Calculated properties

DFT (PBEsol) gives Li2TaBiO6 (space group R3) (+1% biaxial strain in the (0001) plane) a lowest optical phonon at the zone centre (negative if imaginary) of 153.6 cm⁻¹, a mean electronic relative permittivity of 6.151, a long-wavelength refractive index (mean over directions) of 2.480 and a birefringence (extraordinary less ordinary index) of 0.102.
DFT (r2SCAN) gives LiRhS$_{2}$ (space group P$\bar{3}$m1, #164) a lowest optical phonon at the zone centre (negative if imaginary) of 178.4 cm⁻¹, a mean electronic relative permittivity of 11.67 and a long-wavelength refractive index (mean over directions) of 3.416.
Stillinger-Weber (force field) gives Cd$_{3}$Zn$_{2}$Te$_{5}$ (space group R3m, #160) (-1.5% [11$\bar{2}$0] uniaxial strain) a lowest optical phonon at the zone centre (negative if imaginary) of 29.24 cm⁻¹.
DFT (PBEsol) gives CaHg2Sb2 (space group P-3m1) a lowest optical phonon at the zone centre (negative if imaginary) of 28.78 cm⁻¹.
DFT (r2SCAN) predicts that NbMo$_{2}$Si$_{6}$ (space group C222, #21) (biaxially strained by +2% in the (001) plane, cell otherwise fixed) has a lowest optical phonon at the zone centre (negative if imaginary) of 178.8 cm⁻¹.
DFT (PBEsol) gives AlNbO$_{4}$ (space group F$\bar{4}$3m, #216) a lowest optical phonon at the zone centre (negative if imaginary) of 49.63 cm⁻¹, a mean electronic relative permittivity of 2.314, a long-wavelength refractive index (mean over directions) of 1.521 and a birefringence (extraordinary less ordinary index) of 0.000.
rev-vdW-DF2 predicts that PN$_{2}$Br$_{5}$ (space group P1, #1) has a lowest optical phonon at the zone centre (negative if imaginary) of 37.83 cm⁻¹.
DFT (PBEsol) predicts that SnSi$_{3}$ (space group P3m1, #156) has a lowest optical phonon at the zone centre (negative if imaginary) of 65.36 cm⁻¹, a mean lattice thermal conductivity at 300 K of 42.71 W/(m K), a lattice thermal conductivity across the c axis at 300 K of 50.26 W/(m K), a lattice thermal conductivity along the c axis at 300 K of 27.61 W/(m K) and a mean lattice thermal conductivity at 300 K with a single isotope of each element of 47.84 W/(m K).
DFT (r2SCAN) gives NbC (space group P$\bar{6}$m2, #187) a lowest optical phonon at the zone centre (negative if imaginary) of 461.8 cm⁻¹.
DFT (PBEsol) predicts that NbS (space group Pm$\bar{3}$m, #221) has a lowest optical phonon at the zone centre (negative if imaginary) of -63.10 cm⁻¹.
hybrid DFT (HSE06) predicts that Cd4Hg2Se2TeS3 (space group C2) (at 2 GPa) has a lowest optical phonon at the zone centre (negative if imaginary) of 19.61 cm⁻¹.
DFT (PBEsol) predicts that LiZrPtGa (space group F-43m) (+3% biaxial strain in the (001) plane) has a lowest optical phonon at the zone centre (negative if imaginary) of 144.7 cm⁻¹.
DFT (PBEsol) predicts that Y$_{2}$CuPd (space group Fm$\bar{3}$m, #225) has a lowest optical phonon at the zone centre (negative if imaginary) of 68.52 cm⁻¹, an electron-phonon coupling constant λ of 0.530 and an electrons' mean free path at 300 K of 4.921 nm.
DFT-LDA gives Ca$_{4}$SbTe$_{2}$Cl (space group I4/mmm, #139) a lowest optical phonon at the zone centre (negative if imaginary) of 47.58 cm⁻¹.
vdW-DF3-opt1 gives Te (space group P3$_{1}$21, #152) (shear strain of +4.5% between the [0001] and [1$\bar{1}$00] directions) (remark: doubtful: it relaxed to a cell whose proportions differ from the given one's by over 8%) a lowest optical phonon at the zone centre (negative if imaginary) of 77.63 cm⁻¹.
PET-OMat-S (machine-learned potential) predicts that Mg3HgS4 (space group Cmmm) has a lowest optical phonon at the zone centre (negative if imaginary) of 59.71 cm⁻¹.
MACE-MPA-0 (machine-learned potential) predicts that Cd$_{2}$HgSeTe$_{2}$ (space group Cm, #8) has a lowest optical phonon at the zone centre (negative if imaginary) of 29.69 cm⁻¹.
hybrid DFT (HSE06) gives CdS (space group R3m) (+2.25% biaxial strain in the (0001) plane) a lowest optical phonon at the zone centre (negative if imaginary) of 32.62 cm⁻¹.
HSE12 predicts that In$_{2}$Al$_{2}$PAs$_{3}$ (space group P$\bar{4}$m2, #115) (biaxially strained by +2% in the (110) plane, cell otherwise fixed) has a lowest optical phonon at the zone centre (negative if imaginary) of 63.39 cm⁻¹.
MACE-MPA-0 (machine-learned potential) predicts that SnGe$_{6}$C (space group P3m1, #156) (+1.5% [0001] uniaxial strain) has a lowest optical phonon at the zone centre (negative if imaginary) of 37.95 cm⁻¹.
PET-MAD-S 1.6 (machine-learned potential) predicts that Li$_{2}$MgCdBiSb (space group Pmm2, #25) (shear strain of +5.4% between the [001] and [100] directions) has a lowest optical phonon at the zone centre (negative if imaginary) of 54.08 cm⁻¹.
PET-OMat-S+D3(BJ) (machine-learned potential) gives Bi$_{4}$Te$_{4}$I$_{3}$Cl (space group Cm, #8) a lowest optical phonon at the zone centre (negative if imaginary) of 17.79 cm⁻¹.
DFT (PBEsol) predicts that HfZrGe$_{2}$O$_{8}$ (space group Cm, #8) (pressurized to 10 GPa) has a lowest optical phonon at the zone centre (negative if imaginary) of 83.78 cm⁻¹, a mean electronic relative permittivity of 4.191 and a long-wavelength refractive index (mean over directions) of 2.047.
DFT (PBEsol) predicts that MgZnGe$_{2}$As$_{4}$ (space group Pc, #7) has a lowest optical phonon at the zone centre (negative if imaginary) of 48.09 cm⁻¹.
DFT (r2SCAN) predicts that Li5CuO4 (space group C2/m) (-1% biaxial strain in the (100) plane) has a lowest optical phonon at the zone centre (negative if imaginary) of 253.2 cm⁻¹.
hybrid DFT (HSE06) gives CdY$_{2}$SiO$_{6}$ (space group R$\bar{3}$, #148) a lowest optical phonon at the zone centre (negative if imaginary) of 129.0 cm⁻¹.
DFT (r2SCAN) gives In$_{3}$Ga$_{2}$AsSb$_{4}$ (space group R3m, #160) (in the unit cell of In$_{3}$Al$_{2}$AsSb$_{4}$) a lowest optical phonon at the zone centre (negative if imaginary) of 28.92 cm⁻¹.
DFT (PBEsol) gives Ag$_{2}$POF$_{5}$ (space group Imm2, #44) (in the unit cell of Ag$_{2}$AsOF$_{5}$) a lowest optical phonon at the zone centre (negative if imaginary) of -40.38 cm⁻¹, a mean electronic relative permittivity of 2.345 and a long-wavelength refractive index (mean over directions) of 1.531.
r2SCAN+rVV10 predicts that SnSb$_{2}$S$_{2}$Te$_{2}$ (space group R3m, #160) (under uniaxial strain of +2.4% in the [1$\bar{1}$00] direction, other dimensions fixed) has a lowest optical phonon at the zone centre (negative if imaginary) of 25.61 cm⁻¹.
DFT (PBEsol) gives NbPtAg$_{4}$ (space group F$\bar{4}$3m, #216) (in the unit cell of NbPtCu$_{4}$) a lowest optical phonon at the zone centre (negative if imaginary) of -77.38 cm⁻¹.
DFT (PBEsol) gives ordered HgS₀.₂₅Se₀.₂₅Te₀.₅ (space group I4̄2m, tetragonal) (+2.4% uniaxial strain along [110], other dimensions held) a lowest optical phonon at the zone centre (negative if imaginary) of 18.89 cm⁻¹.
DFT (PBEsol) predicts that SbRuF$_{6}$ (space group R$\bar{3}$, #148) has a lowest optical phonon at the zone centre (negative if imaginary) of 102.0 cm⁻¹.